DFT results

compound, space group, system, method, remark, harmonic average of the effective mass of holes over crystal directions [mₑ]
BeCd4Zn3O8, Pm, -, r2SCAN+D4, -, 0.509
SnGe5N8, F-43m, +0.8% uniaxial strain along [001], DFT (PBE), doubtful, 0.958